Simulation summary

formula, space group, method, electric field gradient (EFG) Vzz at magnesium nuclei [×10²¹ V/m²], electric field gradient asymmetry η at the magnesium nucleus, magnitude of CQ(Mg) [MHz], highest ν_NQR(Mg) [MHz], electric field gradient (EFG) Vzz at arsenic nuclei [×10²¹ V/m²], electric field gradient asymmetry η at the arsenic nucleus
orthorhombic Mg₂Pd₈As (magnesium palladium arsenide), Immm, r²SCAN, -0.38, 0.27, 1.83, 0.542, 10.9, 0.53